DFT results

HSE06 on r²SCAN geometries run on In2O3 (Ia-3) with Al on 3.12% of the In sites (9.5×10²⁰ cm⁻³), periodic array of neutral dopants, site beside 6 O, at the undoped r2SCAN lattice, site symmetry -3, no spin-orbit coupling (remark: not checked against measurements; another form is close in energy, and other methods may prefer it) finished: doping-induced shift of the lowest sublevel of the split valence band edge = -0.229 eV, spectral weight carried by the lowest component of the split valence band maximum = 7 %, doping-induced shift of the second-lowest sublevel of the split valence band edge = 0.036 eV, spectral weight w of the second-lowest-lying state split from the VB edge = 88 %
HSE06 on r²SCAN geometries run on 4H-SiC (P63mc) doped with nitrogen to 1.3×10²¹ cm⁻³ (2.78% of the silicon sites), periodic supercell, dopant charge state q = 0, k site next to 4 C, undoped r2SCAN cell parameters, site point group Cs, SOC not included (remark: not checked against measurements; another form is close in energy, and other methods may prefer it; the valence band edge is ill-defined) finished: dopant-induced shift ΔE of the lowest-lying sublevel of the minority-spin valence-band edge = -0.341 eV, spectral weight of the lowest-lying minority-spin level derived from the valence-band edge = 17 %, shift due to doping of the second-lowest minority-spin level arising from the splitting of the valence band maximum (VBM) = 0.001 eV, spectral weight of the second-lowest-energy component of the split valence band maximum in the minority-spin channel = 48 %, shift on doping of the third-lowest level into which the valence band edge splits (minority spin) = 0.671 eV, spectral weight of the third-lowest level into which the valence band edge splits (minority spin) = 23 %
TASK on r²SCAN geometries run on Tl-doped SiGe (F-43m, 6.25% of Si sites substituted, 1.5×10²¹ cm⁻³), long-range-ordered alloy, regularly spaced neutral dopants, constrained to the pristine r2SCAN cell, no SO coupling (remark: not checked against measurements) finished: doping-induced shift of the lowest sublevel of the split valence band edge = -0.993 eV, spectral weight carried by the lowest component of the split valence band maximum = 14 %, doping-induced shift of the second-lowest sublevel of the split valence band edge = 0.350 eV, spectral weight w of the second-lowest-lying state split from the VB edge = 82 %
TASK on r²SCAN geometries run on GaN (space group P63mc) doped with 1.2×10²¹ cm⁻³ Zn (2.78% of the Ga sublattice), periodic dopants in charge state q = 0, undoped lattice parameters from r2SCAN, w/o SOC (remark: not checked against measurements) finished: doping-induced shift of the lowest sublevel of the split valence band edge = -0.314 eV, spectral weight carried by the lowest component of the split valence band maximum = 18 %, doping-induced shift of the second-lowest sublevel of the split valence band edge = 0.159 eV, spectral weight w of the second-lowest-lying state split from the VB edge = 81 %
TASK on r²SCAN geometries run on heavily N-doped Si3Ge (P-4m2) with 6.25% substitution on the Ge sublattice (7.5×10²⁰ cm⁻³), ordered alloy, periodic array of neutral dopants, at the undoped r2SCAN lattice, site symmetry m, no spin-orbit coupling (remark: not checked against measurements; another form is close in energy, and other methods may prefer it) finished: dopant-induced shift ΔE of the lowest-lying sublevel of the minority-spin valence-band edge = -0.162 eV, spectral weight of the lowest-lying minority-spin level derived from the valence-band edge = 7 %, shift due to doping of the second-lowest minority-spin level arising from the splitting of the valence band maximum (VBM) = -0.101 eV, spectral weight of the second-lowest-energy component of the split valence band maximum in the minority-spin channel = 45 %, shift on doping of the third-lowest level into which the valence band edge splits (minority spin) = -0.028 eV, spectral weight of the third-lowest level into which the valence band edge splits (minority spin) = 35 %
TASK on r²SCAN geometries run on 3C-SiC (space group F-43m) doped with 1.5×10²¹ cm⁻³ In occupying 3.12% of the Si sites, periodic dopants in charge state q = 0, undoped lattice parameters from r2SCAN, w/o SOC (remark: not checked against measurements; its carriers are neither clearly free nor bound; the valence band edge is ill-defined) finished: dopant-induced shift ΔE of the lowest-lying sublevel of the minority-spin valence-band edge = -0.420 eV, spectral weight of the lowest-lying minority-spin level derived from the valence-band edge = 31 %, shift due to doping of the second-lowest minority-spin level arising from the splitting of the valence band maximum (VBM) = 0.260 eV, spectral weight of the second-lowest-energy component of the split valence band maximum in the minority-spin channel = 65 %
LAK on r²SCAN geometries run on heavily doped SiGe (F-43m) with 0.926% substitution of Ge by In ([In] = 2.2×10²⁰ cm⁻³), long-range-ordered alloy, regularly spaced neutral dopants, constrained to the pristine r2SCAN cell, no SO coupling (remark: not checked against measurements) finished: doping-induced shift of the lowest sublevel of the split valence band edge = -0.416 eV, spectral weight carried by the lowest component of the split valence band maximum = 8 %, doping-induced shift of the second-lowest sublevel of the split valence band edge = 0.070 eV, spectral weight w of the second-lowest-lying state split from the VB edge = 91 %
TASK on r²SCAN geometries run on Si-doped SnO2 (P42/mnm, 2.08% of Sn sites substituted, 5.7×10²⁰ cm⁻³), periodic dopants in charge state q = 0, undoped lattice parameters from r2SCAN, w/o SOC (remark: not checked against measurements) finished: doping-induced shift of the lowest sublevel of the split valence band edge = -0.146 eV, spectral weight carried by the lowest component of the split valence band maximum = 21 %, doping-induced shift of the second-lowest sublevel of the split valence band edge = 0.107 eV, spectral weight w of the second-lowest-lying state split from the VB edge = 77 %
LAK on r²SCAN geometries run on heavily aluminum-doped 3C-SiC (F-43m) with 0.926% silicon-site substitution (4.5×10²⁰ cm⁻³), periodic dopants in charge state q = 0, undoped lattice parameters from r2SCAN, w/o SOC (remark: not checked against measurements) finished: doping-induced shift of the lowest sublevel of the split valence band edge = -0.240 eV, spectral weight carried by the lowest component of the split valence band maximum = 8 %, doping-induced shift of the second-lowest sublevel of the split valence band edge = 0.050 eV, spectral weight w of the second-lowest-lying state split from the VB edge = 91 %
TASK on r²SCAN geometries run on 4H-SiC (P63mc) doped with tellurium to 1.3×10²¹ cm⁻³ (2.78% of the carbon sites), periodic array of neutral dopants, site beside 4 Si (hexagonal), at the undoped r2SCAN lattice, site symmetry m, no spin-orbit coupling (remark: not checked against measurements; another form is close in energy, and other methods may prefer it; the valence band edge is ill-defined) finished: doping-induced shift of the lowest sublevel of the split valence band edge = -0.402 eV, spectral weight carried by the lowest component of the split valence band maximum = 14 %, doping-induced shift of the second-lowest sublevel of the split valence band edge = -0.315 eV, spectral weight w of the second-lowest-lying state split from the VB edge = 27 %, shift on doping of the third-lowest level into which the valence band edge splits = 0.210 eV, spectral weight of the third-lowest level into which the valence band edge splits = 34 %
r2SCAN run on Si-doped InGaZnO4 (R3m, 25% of Zn sites substituted, 3.1×10²¹ cm⁻³), gallium and zinc occupying different crystal layers, neutral dopant superlattice, r2SCAN cell parameters of the undoped host, SOC excluded (remark: not checked against measurements; the valence band edge is ill-defined) finished: doping-induced shift of the lowest sublevel of the split valence band edge = -1.166 eV, spectral weight carried by the lowest component of the split valence band maximum = 18 %, doping-induced shift of the second-lowest sublevel of the split valence band edge = -0.410 eV, spectral weight w of the second-lowest-lying state split from the VB edge = 28 %
TASK on r²SCAN geometries run on 4H-SiC (P63mc) doped with tin to 3.0×10²¹ cm⁻³ (6.25% of the carbon sites), neutral impurity under periodic boundary conditions, hexagonal-layer site surrounded by 4 Si, site-symmetry group 3m, cell held at the undoped r2SCAN lattice, without spin-orbit coupling (remark: not checked against measurements; another form is close in energy, and other methods may prefer it; the doped cell is a semimetal) finished: doping-induced shift of the lowest sublevel of the split valence band edge = -0.343 eV, spectral weight carried by the lowest component of the split valence band maximum = 69 %, doping-induced shift of the second-lowest sublevel of the split valence band edge = 2.771 eV, spectral weight w of the second-lowest-lying state split from the VB edge = 10 %
LAK on r²SCAN geometries run on 4H-SiC (P63mc) with Sn on 6.25% of the Si sites (3.0×10²¹ cm⁻³), periodic array of neutral dopants, site beside 4 C (hexagonal), at the undoped r2SCAN lattice, site symmetry 3m, no spin-orbit coupling (remark: not checked against measurements; another form is close in energy, and other methods may prefer it) finished: doping-induced shift of the lowest sublevel of the split valence band edge = -0.422 eV, spectral weight carried by the lowest component of the split valence band maximum = 23 %, doping-induced shift of the second-lowest sublevel of the split valence band edge = 0.176 eV, spectral weight w of the second-lowest-lying state split from the VB edge = 71 %
TASK on r²SCAN geometries run on 4H-SiC (space group P6₃mc) with 1.56% of the Si atoms replaced by N (7.6×10²⁰ cm⁻³), periodic supercell, dopant charge state q = 0, k site next to 4 C, undoped r2SCAN cell parameters, site point group Cs, SOC not included (remark: not checked against measurements; another form is close in energy, and other methods may prefer it) finished: dopant-induced shift ΔE of the lowest-lying sublevel of the minority-spin valence-band edge = -0.236 eV, spectral weight of the lowest-lying minority-spin level derived from the valence-band edge = 20 %, shift due to doping of the second-lowest minority-spin level arising from the splitting of the valence band maximum (VBM) = 0.014 eV, spectral weight of the second-lowest-energy component of the split valence band maximum in the minority-spin channel = 48 %, shift on doping of the third-lowest level into which the valence band edge splits (minority spin) = 0.503 eV, spectral weight of the third-lowest level into which the valence band edge splits (minority spin) = 22 %
LAK on r²SCAN geometries run on 3C-SiC (space group F-43m) doped with 3.0×10²¹ cm⁻³ In occupying 6.25% of the Si sites, periodic dopants in charge state q = 0, undoped lattice parameters from r2SCAN, w/o SOC (remark: not checked against measurements; its carriers are neither clearly free nor bound; the valence band edge is ill-defined) finished: doping-induced shift of the lowest sublevel of the split valence band edge = -0.611 eV, spectral weight carried by the lowest component of the split valence band maximum = 27 %, doping-induced shift of the second-lowest sublevel of the split valence band edge = 0.298 eV, spectral weight w of the second-lowest-lying state split from the VB edge = 66 %
HSE06 on r²SCAN geometries run on In2O3 (Ia-3) doped on In sites at an atomic ratio Ti/(Ti + In) = 6.25% (1.9×10²¹ cm⁻³), neutral dopant in a periodic supercell, site coordinated by 6 O, undoped r2SCAN lattice parameters, site symmetry 2, without SOC (remark: not checked against measurements; another form is close in energy, and other methods may prefer it) finished: doping-induced shift of the lowest sublevel of the split valence band edge = -0.095 eV, spectral weight carried by the lowest component of the split valence band maximum = 13 %, doping-induced shift of the second-lowest sublevel of the split valence band edge = -0.050 eV, spectral weight w of the second-lowest-lying state split from the VB edge = 69 %
LAK on r²SCAN geometries run on Si-doped ZnO (P63mc, 1.39% of Zn sites substituted, 5.9×10²⁰ cm⁻³), periodic dopants in charge state q = 0, undoped lattice parameters from r2SCAN, w/o SOC (remark: not checked against measurements) finished: doping-induced shift of the lowest sublevel of the split valence band edge = -0.308 eV, spectral weight carried by the lowest component of the split valence band maximum = 18 %, doping-induced shift of the second-lowest sublevel of the split valence band edge = 0.057 eV, spectral weight w of the second-lowest-lying state split from the VB edge = 73 %
LAK on r²SCAN geometries run on In2O3 (Ia-3) doped on O sites at an atomic ratio F/(F + O) = 4.17% (1.9×10²¹ cm⁻³), periodic dopants in charge state q = 0, undoped lattice parameters from r2SCAN, w/o SOC (remark: not checked against measurements) finished: doping-induced shift of the lowest sublevel of the split valence band edge = -0.097 eV, spectral weight carried by the lowest component of the split valence band maximum = 36 %, doping-induced shift of the second-lowest sublevel of the split valence band edge = -0.020 eV, spectral weight w of the second-lowest-lying state split from the VB edge = 59 %
r2SCAN run on 4H-SiC (space group P6₃mc) with 1.56% of the C atoms replaced by Ga (7.6×10²⁰ cm⁻³), neutral impurity under periodic boundary conditions, hexagonal-layer site surrounded by 4 Si, site-symmetry group 3m, cell held at the undoped r2SCAN lattice, without spin-orbit coupling (remark: not checked against measurements; another form is close in energy, and other methods may prefer it) finished: ΔE_VBM (doped − undoped, lowest sublevel, maj. spin) = -0.132 eV, majority-spin VB edge spectral weight in the lowest split component = 79 %, ΔE on doping, 2nd-lowest split VBM level (majority spin) = 0.933 eV, majority-spin spectral weight of the second-lowest level of the split valence band edge = 17 %
TASK on r²SCAN geometries run on In-doped ZnO (P63mc, 1.39% of Zn sites substituted, 5.9×10²⁰ cm⁻³), periodic dopants in charge state q = 0, undoped lattice parameters from r2SCAN, w/o SOC (remark: not checked against measurements) finished: doping-induced shift of the lowest sublevel of the split valence band edge = -0.255 eV, spectral weight carried by the lowest component of the split valence band maximum = 8 %, doping-induced shift of the second-lowest sublevel of the split valence band edge = 0.009 eV, spectral weight w of the second-lowest-lying state split from the VB edge = 89 %
TASK on r²SCAN+rVV10 geometries run on 2H polytype of MoTe2 (P63/mmc) with phosphorus replacing 6.25% of the tellurium (1.6×10²¹ dopant atoms per cm³), bulk layered host at its undoped r2SCAN+rVV10 lattice constants, regularly spaced neutral dopants, without spin-orbit effects (remark: not checked against measurements; its carriers are neither clearly free nor bound; the valence band edge is ill-defined) finished: doping-induced shift of the lowest sublevel of the split valence band edge = -0.339 eV, spectral weight carried by the lowest component of the split valence band maximum = 47 %, doping-induced shift of the second-lowest sublevel of the split valence band edge = 0.649 eV, spectral weight w of the second-lowest-lying state split from the VB edge = 46 %
r2SCAN run on heavily gallium-doped 3C-SiC (F-43m) with 0.926% carbon-site substitution (4.5×10²⁰ cm⁻³), periodic dopants in charge state q = 0, undoped lattice parameters from r2SCAN, w/o SOC (remark: not checked against measurements) finished: ΔE_VBM (doped − undoped, lowest sublevel, maj. spin) = -0.077 eV, majority-spin VB edge spectral weight in the lowest split component = 85 %, ΔE on doping, 2nd-lowest split VBM level (majority spin) = 0.791 eV, majority-spin spectral weight of the second-lowest level of the split valence band edge = 12 %
TASK on r²SCAN geometries run on heavily doped InP (F-43m) with 3.12% substitution of P by Ge ([Ge] = 6.1×10²⁰ cm⁻³), periodic doping, neutral charge state, lattice vectors held at pristine r2SCAN+rVV10 values, SOC off (remark: not checked against measurements) finished: doping-induced shift of the lowest sublevel of the split valence band edge = -0.497 eV, spectral weight carried by the lowest component of the split valence band maximum = 15 %, doping-induced shift of the second-lowest sublevel of the split valence band edge = 0.192 eV, spectral weight w of the second-lowest-lying state split from the VB edge = 84 %
r2SCAN run on In2O3 (Ia-3) with Tl on 3.12% of the In sites (9.5×10²⁰ cm⁻³), periodic array of neutral dopants, site beside 6 O, at the undoped r2SCAN lattice, site symmetry 2, no spin-orbit coupling (remark: not checked against measurements; another form is close in energy, and other methods may prefer it) finished: doping-induced shift of the lowest sublevel of the split valence band edge = -0.001 eV, spectral weight carried by the lowest component of the split valence band maximum = 72 %, doping-induced shift of the second-lowest sublevel of the split valence band edge = 0.063 eV, spectral weight w of the second-lowest-lying state split from the VB edge = 23 %
TASK on r²SCAN+rVV10 geometries run on 2H-stacked MoSe2 (P63/mmc) in which phosphorus substitutes for 2.08% of the selenium atoms (impurity density 6.7×10²⁰ cm⁻³), bulk layered host at its undoped r2SCAN+rVV10 lattice constants, regularly spaced neutral dopants, without spin-orbit effects (remark: not checked against measurements) finished: doping-induced shift of the lowest sublevel of the split valence band edge = -0.494 eV, spectral weight carried by the lowest component of the split valence band maximum = 13 %, doping-induced shift of the second-lowest sublevel of the split valence band edge = 0.135 eV, spectral weight w of the second-lowest-lying state split from the VB edge = 86 %
TASK on r²SCAN+rVV10 geometries run on 2H polytype of MoS2 (P63/mmc) with niobium replacing 12.5% of the molybdenum (2.3×10²¹ dopant atoms per cm³), bulk layered host at its undoped r2SCAN+rVV10 lattice constants, regularly spaced neutral dopants, without spin-orbit effects (remark: not checked against measurements) finished: doping-induced shift of the lowest sublevel of the split valence band edge = -0.847 eV, spectral weight carried by the lowest component of the split valence band maximum = 7 %, doping-induced shift of the second-lowest sublevel of the split valence band edge = 0.250 eV, spectral weight w of the second-lowest-lying state split from the VB edge = 91 %
r2SCAN run on diamond-cubic Ge (Fd-3m) with 3.12% of its atoms replaced by Tl (1.4×10²¹ cm⁻³), neutral dopants on a regular lattice, r2SCAN cell of the dopant-free crystal, SOC off, L valley used for the CBM (remark: not checked against measurements) finished: doping-induced shift of the lowest sublevel of the split valence band edge = -1.013 eV, spectral weight carried by the lowest component of the split valence band maximum = 9 %, doping-induced shift of the second-lowest sublevel of the split valence band edge = 0.266 eV, spectral weight w of the second-lowest-lying state split from the VB edge = 88 %
HSE06 on r²SCAN geometries run on Sb-doped InGaZnO4 (R3m, 25% of Zn sites substituted, 3.1×10²¹ cm⁻³), layered Ga/Zn ordering, periodically repeated neutral impurities of Cs symmetry, r2SCAN lattice of the pure host crystal, spin-orbit coupling not included (remark: not checked against measurements; the valence band edge is ill-defined) finished: doping-induced shift of the lowest sublevel of the split valence band edge = -0.860 eV, spectral weight carried by the lowest component of the split valence band maximum = 16 %, doping-induced shift of the second-lowest sublevel of the split valence band edge = -0.621 eV, spectral weight w of the second-lowest-lying state split from the VB edge = 20 %, shift on doping of the third-lowest level into which the valence band edge splits = -0.321 eV, spectral weight of the third-lowest level into which the valence band edge splits = 25 %
TASK on r²SCAN geometries run on InGaZnO4 (R3m) with Se on 6.25% of the O sites (3.1×10²¹ cm⁻³), crystal with Ga and Zn in separate layers, periodic array of neutral dopants, site beside 1 Ga and 3 Zn, at the undoped r2SCAN lattice, site symmetry 3m, no spin-orbit coupling (remark: not checked against measurements; another form is close in energy, and other methods may prefer it; the valence band edge is ill-defined) finished: doping-induced shift of the lowest sublevel of the split valence band edge = -0.538 eV, spectral weight carried by the lowest component of the split valence band maximum = 21 %, doping-induced shift of the second-lowest sublevel of the split valence band edge = 0.639 eV, spectral weight w of the second-lowest-lying state split from the VB edge = 47 %
TASK on r²SCAN geometries run on heavily germanium-doped 3C-SiC (F-43m) with 1.56% carbon-site substitution (7.6×10²⁰ cm⁻³), periodic dopants in charge state q = 0, undoped lattice parameters from r2SCAN, w/o SOC (remark: not checked against measurements; the valence band edge is ill-defined) finished: doping-induced shift of the lowest sublevel of the split valence band edge = -0.172 eV, spectral weight carried by the lowest component of the split valence band maximum = 66 %, doping-induced shift of the second-lowest sublevel of the split valence band edge = 0.516 eV, spectral weight w of the second-lowest-lying state split from the VB edge = 31 %
TASK on r²SCAN geometries run on GaAs (F-43m) with Cd on 3.7% of the Ga sites (8.1×10²⁰ cm⁻³), periodic array of neutral dopants, at the undoped r2SCAN lattice, no spin-orbit coupling (remark: not checked against measurements) finished: doping-induced shift of the lowest sublevel of the split valence band edge = -0.547 eV, spectral weight carried by the lowest component of the split valence band maximum = 11 %, doping-induced shift of the second-lowest sublevel of the split valence band edge = 0.163 eV, spectral weight w of the second-lowest-lying state split from the VB edge = 88 %
HSE06 on r²SCAN geometries run on C2/m β-Ga2O3 with 8.33% Tl-for-Ga substitution (3.2×10²¹ dopants per cm³), ordered neutral dopants, site CN = 6 (O neighbors), undoped-host lattice (r2SCAN), site sym. m, w/o SOC (remark: not checked against measurements) finished: doping-induced shift of the lowest sublevel of the split valence band edge = -0.269 eV, spectral weight carried by the lowest component of the split valence band maximum = 17 %, doping-induced shift of the second-lowest sublevel of the split valence band edge = 0.011 eV, spectral weight w of the second-lowest-lying state split from the VB edge = 70 %